the Mg-for-Ti substitution complexed with V_O at a tetragonal PbTiO3 180° DW (wall plane (100)) (with a and b clamped to SrTiO3, charge 0, defect at (0.5, 0.5, 0.5) and (0.5, 0.5, 0) of the non-polar parent's cell, one defect per 65 Å² of wall) was studied in r2SCAN on r2SCAN+rVV10 geometries (remark: not checked against measurements; the defect partly reverses its neighbours), where its binding energy to the wall (positive if they attract) equals 0.068 eV and its size of its energy difference between the two domains equals 0.240 eV.
Se_Te in 2H-MoTe2 (μi = μi(pure element) for every species) was studied in r2SCAN+rVV10 with HSE06 band edges (remark: not checked against measurements), where its formation energy with Fermi level in mid gap equals -0.59 eV and its most stable charge with Fermi level in mid gap equals 0.00 e.
Within r2SCAN with HSE06 band edges + a polaron self-interaction correction, B on C's site in Si2CN4 [Aea2] (remark: such peaks were too low in GaN; this method missed its lab check on levels) is found to have an emission peak if radiative (electron capture at charge 0) of 2.85 eV.
Within r²SCAN, an O atom (bonded to 2 Ga and 1 Zn; 3.26 Å from the defect) at interstitial H (charge -1; as H on metal; nearest metals Zn at 1.6 Å, Zn at 2.0 Å, Zn at 2.6 Å, Ga at 3.1 Å and Ga at 3.2 Å) in low-density a-InGaZnO4 (ρ = 5.53 g/cm³) (remark: not checked against measurements; a learned potential made the glass; usually not the lowest form at this charge; without the cell's charged background, about 0.2 eV higher per unit of positive charge; with the core hole its sign may differ) is found to have an initial-state O 1s binding-energy shift (relative to its element's mean in the defect-free film) of -0.81 eV and an initial-state O 1s binding-energy shift (relative to the same atom without the defect) of -0.03 eV.
An O atom (bonded to 1 In and 2 Ga; 1.95 Å from the defect) at interstitial H (charge +1; as a hydroxyl; nearest metals Zn at 2.3 Å, Ga at 2.5 Å, In at 2.7 Å, Zn at 2.8 Å and Ga at 3.0 Å) in amorphous In-Ga-Zn oxide (In:Ga:Zn = 1:2:1) was studied in r²SCAN (remark: not checked against measurements; a learned potential made the glass; includes a lasting rearrangement of the glass; without the cell's charged background, about 0.2 eV higher per unit of positive charge; with the core hole its sign may differ), where its initial-state O 1s binding-energy shift (relative to its element's mean in the defect-free film) equals 0.42 eV and its initial-state O 1s binding-energy shift (relative to the same atom without the defect) equals 0.07 eV.
Within rev-vdW-DF2, the CoAl(110) slab with one Cu atom substituted at the Al site 2.1 Å below its Al/Co-terminated surface (remark: this method missed its lab check on pure metals) is found to have a substitution energy (Cu taken from solid Cu, Al returned to solid Al) of 1.86 eV and a segregation energy (from the like site 4.1 Å deep, negative if this site is favored) of 0.06 eV.
Within r2SCAN+rVV10//rev-vdW-DF2, Ni(EtCp) adsorbed on Ni/Si-terminated NiSi(010) (axes b < a < c) (remark: the same calculation in rev-vdW-DF2 missed its lab check) is found to have a formation energy (against Ni(s), CH4(g) and H2(g)) of 5.62 eV.
Within r²SCAN, an In atom (with a share of the trapped electrons; neighbours O at 2.17, 2.18, 2.23, 2.27 and 2.60 Å; nearest metal Ga at 2.61 Å; 3.3 Å from the defect) at interstitial H (charge -1; as a hydroxyl; nearest metals Ga at 2.3 Å, In at 2.6 Å, In at 2.7 Å, Ga at 2.7 Å and In at 2.9 Å) in a-In–Ga–Zn–O with cation ratio In:Ga:Zn = 2:2:1 (remark: a learned potential made the glass; the structure isn't a minimum in HSE06; metals trap two of the electrons, and in HSE06 such forms are almost never as stable as charge +1) is found to have a gain of s electrons in the atom's sphere (relative to the same atom without the defect) of 0.09.
Within LAK on r2SCAN geometries, a Ga atom (bonded to 5 O; to 4 O without the defect; 3.51 Å from the defect) at interstitial H (charge -1; as a hydroxyl; nearest metals In at 2.5 Å, In at 2.6 Å, In at 2.6 Å, In at 2.7 Å and Zn at 3.4 Å) in a-In–Ga–Zn–O with cation ratio In:Ga:Zn = 5:1:3 (remark: such values missed their lab check; a learned potential made the glass; it may ionize in a larger cell; metals trap two of the electrons, and in HSE06 such forms are almost never as stable as charge +1; includes a lasting rearrangement of the glass) is found to have a quadrupole coupling C_Q of ⁷¹Ga of -8.1 MHz.
the Langmuir–Hinshelwood step EtCp_ad + O_ad → cyclo[C(CHCH3)CHCHCHCH]_ad + OH_ad on Ru(10-11) was studied in r2SCAN+rVV10//rev-vdW-DF2 (remark: not checked against measurements), where its reaction energy (each species adsorbed separately) equals -0.12 eV.
The reaction O-H* + HfCl4 → O-HfCl3* + HCl at a full inhibitor layer of trimethoxy(propyl)silane (bound by Si(nPr)(OMe)3 + H* → SiC5H13O2* + CH4O; 2.0 per nm²) on amorphous TiO2 with 4.1 OH per nm² (1.46 nm² cell) was studied in ωB97M-V//r2SCAN+rVV10 (remark: not checked against measurements; one patch of a glass that a learned potential made), where its reaction energy (from the separated reactants to the separated products) equals -1.14 eV.
amorphous TiN (melt-quenched, atoms at rest) was studied in LDA + Kubo-Greenwood on PBEsol geometries (remark: the same calculation in r2SCAN missed its lab check on glasses; one sample is partly crystalline; a learned potential made the glass), where its residual resistivity equals 238 μΩ cm.